DFT results

crystal  case  method  remark  result
Ta at the Σ13 symmetric tilt grain boundary of hcp Ru with boundary plane (31-40) and tilt axis [0001]  segregation site: most open Ru, boundary area per solute atom = 0.83 nm²  DFT (r2SCAN)  this method missed its lab check  solute segregation energy, referenced to a substitutional site in bulk Ru (negative values favour segregation) -0.90 eV
silver at the coincidence interface joining Ru(0001) to β-Si3N4(0001)  most stable interstitial site, solute density one per 1.58 nm², cells matched 25:3 at the surfaces, in-plane twist 30°, Si3N4 strains 2.6% and 2.6%  DFT (r2SCAN)  not checked against measurements; an idealized interface, with no sites tried inside the Si3N4  solute segregation energy, referenced to a substitutional site in bulk Ru (negative values favour segregation) -0.80 eV
Zn segregant at the N-terminated Ru(0001)/TiN(111) coincidence interface  one solute per 1.01 nm² of interface, lattice-matched at 16:13 surface cells with a 13.9° twist, mismatch strain of 0.3% and 0.3% taken up by TiN  DFT (r2SCAN)  not checked against measurements; an idealized interface, with no sites tried inside the TiN  segregation energy at the most stable site, relative to a substitutional site in bulk Ru (negative = favorable segregation) -0.88 eV
Ti at the Ru(0001)/Si-terminated 3C-SiC(111) coincidence interface  one solute per 0.76 nm² of interface, lattice-matched at 4:3 surface cells with a 30° twist, mismatch strain of 1.4% and 1.4% taken up by SiC  DFT (PBEsol)  not checked against measurements; an idealized interface, with no sites tried inside the SiC  segregation energy at the most stable site, relative to a substitutional site in bulk Ru (negative = favorable segregation) -0.95 eV
Al at the coincidence interface of Ru(0001) with Al-terminated α-Al2O3(0001)  one solute per 0.76 nm² of interface, lattice-matched at 3:1 surface cells with a 30° twist, mismatch strain of -1.6% and -1.6% taken up by Al2O3  DFT (r2SCAN)  not checked against measurements; an idealized interface, with no sites tried inside the Al2O3; the cell's two interfaces act on each other across the thin layer  segregation energy at the most stable site, relative to a substitutional site in bulk Ru (negative = favorable segregation) -0.67 eV
interfacial Co at coincident Ru(0001)/TaN(0001) (WC type, N-terminated)  one solute per 1.01 nm² of interface, lattice-matched at 16:13 surface cells with a 13.9° twist, mismatch strain of 2.2% and 2.2% taken up by TaN  RPBE  not checked against measurements; an idealized interface, with no sites tried inside the TaN  segregation energy at the most stable site, relative to a substitutional site in bulk Ru (negative = favorable segregation) -0.36 eV